DFT results

Formula	Symmetry	Method	Total magnetic moment per atom [μ_B/atom]
Al3Cu2Na	P6/mmm, no. 191	r²SCAN	0.0